Relaxed structures from a DFT study of a Ga vacancy near the interface of Al2O3 on In0.5Ga0.5As(110)

They can include metastable forms and reference structures, such as a clean host or a free molecule. Learned potentials proposed many of the starting structures, and made any amorphous part.

A periodic cell (Al120As108Ga59H8In48O180, charge -2, net moment 1 μB), relaxed in HSE06:
523
Lattice="11.849 12.4576 0 -11.849 12.4576 0 0.4713 -0.3127 30.4117" pbc="T T T"
As 1.649 16.586 0.145
As 1.637 4.13 0.151
As 1.612 8.236 0.189
As -4.49 8.251 0.171
As 7.357 8.27 0.178
As 1.619 20.692 0.202
As -10.216 12.441 0.305
As 1.616 12.436 0.319
As -4.047 16.602 0.413
As 7.818 16.595 0.439
Ga 3.083 6.197 0.482
Ga 3.092 18.653 0.494
Ga -2.79 14.362 0.637
Ga -2.944 6.448 0.654
Ga -2.905 10.016 0.709
Ga 8.945 10.029 0.733
Ga 9.079 14.365 0.653
Ga -2.957 18.915 0.659
Ga -9.115 10.298 0.829
Ga 2.715 10.298 0.841
As -4.113 12.275 0.808
As 7.75 12.284 0.837
Ga 2.751 14.548 0.873
Ga -9.1 14.557 0.879
H -3.289 12.288 2.083
H 8.566 12.299 2.115
In 0.22 4.14 2.367
In 0.262 8.228 2.442
In 0.216 16.595 2.355
In -5.785 8.215 2.466
In 6.055 8.223 2.464
In -11.682 12.368 2.491
In 0.15 12.367 2.5
In -5.745 16.635 2.483
In 6.109 16.627 2.502
In 0.268 20.685 2.451
As -1.359 2.039 2.635
As -1.416 6.205 2.562
As 4.429 6.18 2.57
As -1.413 10.248 2.635
As -7.439 10.263 2.611
As 4.401 10.267 2.614
As -1.371 14.499 2.612
As -7.392 14.581 2.621
As 4.452 14.58 2.627
As 4.436 18.632 2.585
As -1.417 18.665 2.552
As -1.401 22.71 2.648
In -6.005 12.403 2.694
In 5.837 12.405 2.698
As 1.681 4.129 4.58
Ga -2.828 6.195 4.642
As 1.716 8.232 4.622
As -4.234 8.25 4.592
As 7.615 8.255 4.583
As -10.132 12.406 4.619
As 1.702 12.408 4.625
Ga -2.858 14.489 4.638
As -4.206 16.577 4.597
As 1.674 16.588 4.576
As 7.645 16.571 4.623
Ga -2.827 18.653 4.625
As 1.728 20.687 4.625
Ga 3.11 6.169 4.652
Ga -8.783 10.313 4.699
Ga -2.868 10.324 4.661
Ga 3.049 10.321 4.697
Ga 8.983 10.324 4.662
As -4.261 12.414 4.663
As 7.585 12.411 4.673
Ga -8.792 14.52 4.698
Ga 3.045 14.519 4.698
Ga 8.99 14.485 4.654
Ga 3.115 18.617 4.666
In 0.113 -0.035 6.697
As -1.497 2.03 6.722
In 0.098 4.111 6.679
As -1.5 6.183 6.729
As 4.442 6.181 6.715
In -5.811 8.246 6.704
In 0.081 8.268 6.675
In 6.026 8.263 6.684
As -7.387 10.341 6.723
As -1.508 10.348 6.715
As 4.432 10.345 6.73
In 0.094 12.427 6.703
As -7.412 14.502 6.747
As -1.507 14.49 6.699
In -5.8 16.571 6.699
In 0.092 16.559 6.679
In 6.037 16.563 6.717
As -1.496 18.646 6.698
As 4.44 18.631 6.74
In 0.096 20.717 6.677
As -1.492 22.808 6.709
In -5.802 12.429 6.794
In 6.017 12.43 6.78
As 4.416 14.501 6.761
As 1.678 4.112 8.775
Ga -2.874 6.189 8.818
Ga 3.033 6.2 8.756
As -4.238 8.26 8.794
As 1.659 8.275 8.76
As 7.615 8.283 8.762
Ga -8.777 10.34 8.776
Ga -2.884 10.363 8.798
Ga 3.013 10.364 8.77
Ga 8.981 10.359 8.777
As -10.151 12.422 8.776
As 1.631 12.43 8.816
As 7.605 12.433 8.849
Ga -8.781 14.501 8.832
Ga 3.007 14.502 8.827
Ga 8.986 14.497 8.812
As -4.206 16.556 8.76
As 1.647 16.574 8.793
As 7.608 16.563 8.812
Ga 3.029 18.632 8.787
Ga -2.877 18.651 8.773
As 1.688 20.732 8.752
As -4.228 12.445 8.851
Ga -2.774 14.49 8.858
As 4.43 6.194 10.787
In 0.053 8.317 10.846
In 5.991 8.288 10.828
As -7.382 10.357 10.8
As 4.397 10.371 10.804
In -5.829 16.549 10.817
As -1.462 18.643 10.797
As 4.383 18.625 10.85
In 0.097 20.739 10.838
As -1.503 22.826 10.829
In 0.119 -0.021 10.872
As -1.498 2.05 10.882
In 0.103 4.12 10.883
As -1.502 6.194 10.892
In -5.858 8.234 10.873
As -1.557 10.368 10.865
In 5.971 12.46 10.919
In -0.065 12.554 10.86
As -7.396 14.46 10.889
As 4.355 14.507 10.922
In 0.009 16.436 10.868
In 5.983 16.559 10.885
In -5.739 12.4 11.033
As -1.738 14.539 11.061
Ga 3.057 6.225 12.831
Ga 8.887 10.412 12.833
Ga -2.86 18.718 12.822
As 1.745 4.121 12.932
As 1.685 8.299 12.888
As 7.57 8.303 12.911
Ga -8.702 10.334 12.873
Ga -3.087 10.41 12.861
Ga 3.019 10.411 12.856
As -10.096 12.411 12.926
As 1.571 12.443 12.944
Ga 8.943 14.522 12.943
Ga 2.993 18.604 12.907
As 1.72 20.744 12.885
Ga -2.907 6.184 12.959
As -4.301 8.219 12.973
As 7.543 12.489 13.008
As -4.069 12.636 12.986
Ga -8.714 14.499 13.002
Ga 2.985 14.489 13.029
As 1.597 16.547 13.002
As 7.551 16.583 12.99
As -4.348 16.767 12.954
As -1.648 10.304 14.848
As 4.518 10.48 14.816
As -1.414 18.662 14.831
As -1.582 22.804 14.829
As -1.421 2.102 14.936
As 4.338 6.211 14.919
In 0.044 8.363 14.94
As -7.308 10.412 14.905
In 11.842 12.403 14.859
In -0.211 12.496 14.907
In 0.078 20.815 14.915
In 0.173 4.146 15.015
As -1.462 6.194 15.002
In -5.942 8.198 15.038
In 5.911 8.302 14.965
As 4.268 18.612 15.021
As -7.34 14.473 15.12
As 4.381 14.476 15.147
In 0.018 16.436 15.138
In -5.851 16.615 15.119
In 5.914 16.565 15.074
In -5.525 12.43 15.152
As -1.774 14.564 15.185
In 6.201 12.511 15.314
Ga -3.1 18.721 16.541
Ga 2.6 6.447 16.666
Ga -8.887 10.274 16.748
Ga 3.002 10.317 16.697
Ga 2.556 18.895 16.813
Ga -3.001 10.157 16.9
Ga 8.947 10.381 16.901
As -10.233 12.39 16.895
As 1.576 12.352 16.884
Ga -2.902 6.038 17.002
Ga -9.013 14.501 16.96
Ga 2.752 14.476 17.039
As 7.798 16.342 16.956
As 7.506 8.299 17.076
As 1.385 8.482 17.119
As -4.375 8.029 17.184
Ga 9.493 14.361 17.221
As -4.27 16.736 17.224
As 1.293 20.931 17.152
As 1.473 4.257 17.302
As 7.815 12.524 17.438
Ga -2.139 13.782 17.444
As 1.383 16.658 17.401
As -4.14 12.309 17.463
H -5.256 17.711 17.852
H 3.956 10.435 17.969
H -7.975 10.365 18.054
O -1.557 9.729 18.243
H 6.991 16.459 18.236
O 3.589 6.618 18.308
O -1.508 22.464 18.277
O -1.104 2.799 18.431
O 3.505 19.067 18.43
O -1.169 12.65 18.805
O -1.952 5.491 18.868
O 3.411 13.843 18.878
O -8.437 13.933 18.85
O -1.255 15.071 19.004
Al -0.567 4.405 19.062
Al -0.753 11.025 19.061
O 10.464 12.911 19.083
O -6.876 16.495 19.111
O -1.816 17.842 19.081
Al 11.014 11.337 19.213
Al 2.212 12.474 19.234
Al -9.733 12.652 19.248
Al -0.575 16.681 19.155
O 4.63 16.632 19.292
Al 3.795 5.264 19.382
Al 3.894 7.818 19.551
Al 7.08 8.435 19.584
O -6.664 9.019 19.602
O 5.186 9.008 19.563
O 0.872 10.985 19.639
Al 3.879 20.291 19.615
Al -4.847 8.39 19.65
Al -2.153 8.986 19.747
O -3.804 9.796 19.729
O 8.078 9.863 19.7
Al 3.265 17.784 19.692
Al -2.068 21.541 19.704
O 0.832 23.687 19.733
O -3.066 20.097 19.777
Al -0.691 1.803 19.941
O -3.156 7.577 19.911
Al -0.528 13.813 19.942
O 6.293 11.581 20.049
Al -7.809 15.132 19.965
Al 3.913 15.11 20.003
O -5.544 11.544 20.104
O 1.118 1.394 20.246
O 2.785 4.07 20.22
Al -2.941 5.94 20.269
Al -6.979 10.617 20.337
Al 4.916 10.591 20.323
O 3.252 11.219 20.26
O -8.594 11.397 20.282
O 1.196 13.567 20.336
O 5.905 14.776 20.263
Al -5.584 16.47 20.329
Al 6.034 16.517 20.348
Al -2.837 18.486 20.28
O 0.706 5.673 20.405
O 2.328 8.295 20.356
O -5.861 14.748 20.361
O 2.502 16.223 20.371
O 1.585 18.453 20.416
O 2.404 21.021 20.353
O -4.621 5.36 20.531
O 4.563 6.473 20.486
Al 1.96 10.029 20.55
O -4.503 17.848 20.57
Al 1.951 22.695 20.576
O -0.903 3.58 20.719
O -0.587 8.452 20.685
O -1.723 10.674 20.687
Al -3.745 11.164 20.74
Al -5.463 13.138 20.728
Al 6.342 13.18 20.695
O 4.38 18.968 20.666
O -0.506 20.978 20.675
O 10.105 10.712 20.763
Al 8.114 11.208 20.754
Al 0.796 7.348 20.895
Al 0.988 19.986 20.947
O -0.309 16.613 20.992
O -3.718 12.966 21.058
O 8.072 12.995 21.082
O -5.206 7.911 21.433
O 6.729 7.935 21.364
Al 1.657 4.588 21.468
Al 5.974 6.295 21.577
O -1.095 13.605 21.648
O -8.271 14.573 21.64
Al 1.432 16.985 21.57
Al 5.846 18.75 21.647
O 10.694 13.649 21.699
O 3.628 14.489 21.715
Al 1.882 1.771 21.776
Al 1.934 14.199 21.825
O -2.052 5.882 21.869
Al -0.65 9.908 21.945
O -6.413 16.908 21.874
O 5.365 16.904 21.959
O -2.076 18.453 21.961
Al -0.647 22.391 21.971
O 1.21 9.919 22.139
O -6.857 10.221 22.125
O 5.034 10.185 22.094
O -6.493 12.909 22.087
O 5.395 12.886 22.108
Al -1.617 4.165 22.235
Al 9.034 13.846 22.23
Al -2.759 13.867 22.183
O 1.209 22.424 22.165
Al -1.513 16.774 22.292
O -4.081 10.471 22.39
O 7.79 10.482 22.389
O 1.167 3.18 22.515
Al 6.502 9.237 22.528
O -2.947 15.615 22.546
Al -5.405 9.246 22.556
O 8.778 15.57 22.625
O 2.624 5.425 22.684
O 0.572 7.043 22.704
O 1.166 15.479 22.691
O 0.586 19.517 22.711
O -10.41 12.943 22.937
Al -6.98 14.462 22.948
O 2.507 17.727 22.86
Al -1.222 7.122 22.973
O 1.491 12.88 23.006
Al 4.879 14.419 23.035
Al -1.189 19.627 23.034
O 5.215 6.557 23.14
Al -0.293 12.852 23.071
Al 11.495 12.868 23.053
O -1.408 8.858 23.174
O -0.799 11.223 23.25
Al 4.831 11.608 23.228
Al -7.04 11.652 23.244
O -1.4 21.345 23.194
Al 4.317 5.009 23.276
O 11.063 11.234 23.298
O 5.175 18.968 23.251
Al 4.24 17.421 23.36
O -0.686 4.359 23.708
Al 2.003 9.653 23.703
O -2.882 12.912 23.67
O 8.962 12.88 23.715
Al 1.985 22.112 23.725
O 2.91 8.157 23.797
O -0.647 16.861 23.795
O 2.89 20.613 23.837
Al 1.975 6.6 23.893
Al -3.853 11.39 23.918
Al 7.99 11.369 23.947
O 6.491 14.418 23.949
O -5.322 14.492 23.851
O -7.543 15.873 24.026
Al 1.959 19.03 23.956
O 3.27 10.847 24.131
O -8.65 10.926 24.127
O -7.727 13.213 24.108
Al 7.652 15.738 24.127
Al -4.128 15.795 24.053
O 4.303 15.833 24.12
O -5.727 8.716 24.185
O 6.169 8.694 24.152
O -5.541 11.735 24.211
O 6.298 11.651 24.226
O 4.151 13.144 24.166
Al 0.498 2.964 24.289
O -0.635 1.532 24.376
Al 4.548 7.62 24.369
O -0.634 13.967 24.382
Al 0.521 15.4 24.384
Al 4.513 20.062 24.436
Al -9.462 12.973 24.458
Al 2.413 12.994 24.524
O -1.704 6.684 24.604
Al -1.1 10.029 24.572
O -4.777 17.249 24.594
Al -1.102 22.496 24.602
O 7.038 17.208 24.664
O -1.659 19.192 24.671
O 2.091 2.198 24.937
O 3.601 6.008 24.87
O 0.729 9.687 24.889
O -2.948 10.296 24.937
O 0.722 22.139 24.924
O 8.896 10.264 24.96
O 3.564 18.476 24.965
O 2.11 14.632 25.084
Al -0.589 5.314 25.243
Al -5.706 13.238 25.197
Al -2.305 13.723 25.215
Al 9.541 13.71 25.235
Al 6.041 13.107 25.287
O -2.954 15.377 25.32
Al -0.566 17.79 25.322
O 0.928 6.38 25.375
O 8.872 15.348 25.364
O 0.924 18.861 25.45
Al -8.132 15.209 25.54
Al 3.725 15.229 25.657
O 0.279 3.822 25.841
Al -5.286 8.482 25.895
Al 6.58 8.488 25.873
O -4.046 12.969 25.933
O 0.28 16.275 25.925
Al -8.529 10.994 25.976
Al 3.369 10.968 25.961
O -9.774 12.247 26.035
O 7.755 12.907 25.976
O -4.302 6.997 26.076
Al -2.552 7.005 26.136
O -7.01 8.134 26.147
O 4.847 8.144 26.089
O 2.102 12.194 26.059
O -4.286 19.464 26.074
Al -4.94 17.754 26.234
Al -2.538 19.484 26.18
O -1.043 10.288 26.348
O -6.923 11.337 26.309
O 4.956 11.432 26.332
O -6.783 14.23 26.288
Al 6.888 17.745 26.286
O 5.045 14.217 26.373
O -1.054 22.756 26.378
Al 3.805 5.576 26.592
O 3.022 3.952 26.708
O -1.623 5.625 26.742
Al 0.688 9.927 26.749
Al 3.8 18.059 26.681
O 2.552 9.656 26.806
Al -2.833 10.075 26.758
Al 9.009 10.081 26.786
O 3.024 16.433 26.81
O -1.638 18.085 26.79
O 2.532 22.137 26.841
Al 0.671 22.385 26.782
O -4.674 9.787 26.906
O 7.164 9.789 26.907
O 10.121 13.84 26.888
O -1.719 13.877 26.869
O 5.406 5.387 26.977
Al 1.212 6.796 27.12
Al -2.815 15.494 27.136
O 5.402 17.852 27.059
Al 1.352 3.648 27.237
Al 9.011 15.477 27.161
Al 1.213 19.273 27.19
O -2.363 8.347 27.256
Al 1.356 16.108 27.329
O -2.376 20.819 27.309
O 2.934 6.921 27.408
O -4.088 16.737 27.442
Al 3.774 8.521 27.491
O 7.756 16.733 27.489
O 2.93 19.41 27.489
Al 3.769 21.013 27.537
O 0.332 8.253 27.564
O 0.319 20.728 27.612
Al -6.065 10.688 27.679
Al 5.79 10.692 27.693
Al -3.885 12.787 27.702
Al 7.95 12.771 27.735
O 0.972 1.961 27.815
Al 1.795 12.741 27.831
Al -10.061 12.764 27.81
O 0.771 5.251 27.929
O -2.74 11.45 27.941
O 0.975 14.397 27.855
O 0.525 11.424 27.951
O 9.101 11.44 27.985
Al -6.85 13.634 28.036
O 0.761 17.729 27.99
O 0.522 23.905 27.958
Al 4.994 13.619 28.108
Al -0.733 1.836 28.245
O -5.527 12.309 28.24
O -8.422 12.999 28.218
Al -0.736 14.29 28.249
O -1.417 3.487 28.308
Al -0.964 5.19 28.33
O 6.319 12.29 28.314
O 3.421 12.984 28.283
O -3.766 14.432 28.255
O 8.075 14.419 28.285
O -1.416 15.944 28.331
Al -0.974 17.651 28.375
O -7.06 9.539 28.511
O 4.779 9.521 28.461
Al -1.156 8.23 28.597
Al -1.165 20.703 28.644
Al -1.101 11.455 28.768
Al 10.749 11.469 28.788
Al -4.868 15.757 28.813
Al 6.977 15.746 28.856
O -6.384 15.002 28.963
O 5.467 14.984 29.041
O -1.32 6.584 29.328
O -1.329 19.052 29.365
O -1.259 9.788 29.467
O -1.145 13.132 29.488
O 10.719 13.152 29.505
O -1.245 22.265 29.506
H 4.618 5.889 29.731
H 4.636 18.35 29.753
